Sn5SiGe6 (P3m1), As substituting for Ge (site 5 of 6), 5.56% As
functional: DFT (LDA)
remark: doubtful
net μ_spin per cell: 0.000 μ_B
maximum spin magnetic moment on a single atom: 0.000 μ_B

Na2MoO4 (#227), neutral sodium-site vacancy (V_Na), 28-atom cell
functional: DFT-r2SCAN
net μ_spin per cell: 1 μ_B
maximum spin magnetic moment on a single atom: 0.113 μ_B

Ge3Si3N8 (P-6), neutral N vacancy (next to 3 Si), 28-atom cell
functional: PBEsol+D3(BJ)
net μ_spin per cell: 0.994 μ_B
maximum spin magnetic moment on a single atom: 0.196 μ_B

α-Ga2O3 (#167), neutral gallium-site vacancy (V_Ga), 40-atom cell
functional: DFT-r2SCAN
net μ_spin per cell: 3 μ_B
maximum spin magnetic moment on a single atom: 0.574 μ_B

MgCoGeO4 (#74), indium at the magnesium position (In_Mg), 1 in 4
functional: DFT-HSE06
remark: doubtful
net μ_spin per cell: 0.000 μ_B
maximum spin magnetic moment on a single atom: 2.492 μ_B

pyrochlore In2Mn2O7, neutral antisite manganese on the indium sublattice (Mn_In), 44-atom cell
functional: DFT-PBE
net μ_spin per cell: 28 μ_B
maximum spin magnetic moment on a single atom: 3.901 μ_B

andalusite (Al2SiO5), neutral aluminum-site vacancy (V_Al) (6-fold site), 32-atom cell
functional: DFT-PBE
net μ_spin per cell: 3 μ_B
maximum spin magnetic moment on a single atom: 0.639 μ_B

Cs2NaBiF6 (P4/mmm), neutral Bi interstitial, 30-atom cell
functional: PBE+D4
remark: doubtful: the moment doesn't fit the electron count, so bands are partly filled on this k-mesh
net μ_spin per cell: 2.333 μ_B
maximum spin magnetic moment on a single atom: 1.847 μ_B

B6As (#166), tellurium at the arsenic position (Te_As), 1 in 4
functional: HSEsol
remark: doubtful
net μ_spin per cell: 0.000 μ_B
maximum spin magnetic moment on a single atom: 0.000 μ_B

ordered AlP0.5As0.5 (#160), neutral aluminum-site vacancy (V_Al) (next to 3 As and 1 P), 52-atom cell
functional: DFT-HSE06
remark: doubtful
net μ_spin per cell: 3 μ_B

ordered K0.5Li0.5TaO3 (#146), neutral antisite lithium on the tantalum sublattice (Li_Ta) (site 1 of 2), 30-atom cell
functional: DFT-PBEsol
net μ_spin per cell: 4 μ_B
maximum spin magnetic moment on a single atom: 0.824 μ_B

GeSb2S2Te2 (R3m), neutral Sb vacancy (next to 6 Te), 28-atom cell
functional: rVV10
remark: doubtful
net μ_spin per cell: 0.300 μ_B
maximum spin magnetic moment on a single atom: 0.040 μ_B

Y2TaNbO8 (C2), Hf substituting for Y (site 1 of 2), 1 in 4
functional: DFT-PBE
net μ_spin per cell: 0.999 μ_B

ordered ScGa0.5Al0.5O3 (#146), zirconium at the scandium position (Zr_Sc) (site 2 of 2), 1 in 8
functional: DFT (LDA)
remark: doubtful
net μ_spin per cell: 0.477 μ_B
maximum spin magnetic moment on a single atom: 0.150 μ_B

In2Ga3AlN6 (#156), germanium at the nitrogen position (Ge_N) (site 5 of 6), 4.17% Ge
functional: RPBE
remark: doubtful
net μ_spin per cell: 0.071 μ_B
maximum spin magnetic moment on a single atom: 0.024 μ_B

ScGa2Al3N6 (#8), neutral nitrogen-site vacancy (V_N) (site 3 of 6), 36-atom cell
functional: RPBE
net μ_spin per cell: 1 μ_B
maximum spin magnetic moment on a single atom: 0.310 μ_B

M'-YTaO4, nitrogen at the oxygen position (N_O) (4-fold site), 1 in 16
functional: DFT-PBE
net μ_spin per cell: 1 μ_B
maximum spin magnetic moment on a single atom: 0.473 μ_B

SnPtS2Se2 (#156), bismuth at the platinum position (Bi_Pt) (site 2 of 2), 25% Bi
functional: DFT (LDA)
remark: doubtful
net μ_spin per cell: 0.256 μ_B
maximum spin magnetic moment on a single atom: 0.118 μ_B

MgZn3O4 (Amm2), neutral Zn vacancy (site 1 of 2), 32-atom cell
functional: DFT-PBE
net μ_spin per cell: 1.91 μ_B
maximum spin magnetic moment on a single atom: 0.299 μ_B

HfSnS4 (#164), arsenic at the sulfur position (As_S) (next to 3 Hf), 1 in 16
functional: DFT (LDA)
remark: doubtful
net μ_spin per cell: 0.007 μ_B
maximum spin magnetic moment on a single atom: 0.001 μ_B

corundum-type In2O3, neutral indium-site vacancy (V_In), 30-atom cell
functional: PBE+D3
net μ_spin per cell: 3 μ_B
maximum spin magnetic moment on a single atom: 0.559 μ_B

K2TaSbO6 (#123), nitrogen at the oxygen position (N_O) (next to 1 Sb and 1 Ta), 16.7% N
functional: DFT-PBEsol
net μ_spin per cell: 1 μ_B
maximum spin magnetic moment on a single atom: 0.249 μ_B

ordered Mg0.5Cd0.5Se0.25Te0.75 (#38), bismuth at the selenium position (Bi_Se), 1 in 4
functional: DFT (LDA)
remark: doubtful
net μ_spin per cell: 0.296 μ_B
maximum spin magnetic moment on a single atom: 0.127 μ_B

ordered In0.4Ga0.2Al0.4P (#8), neutral indium-site vacancy (V_In) (site 2 of 2), 30-atom cell
functional: DFT-PBEsol
remark: doubtful
net μ_spin per cell: 0.037 μ_B
maximum spin magnetic moment on a single atom: 0.006 μ_B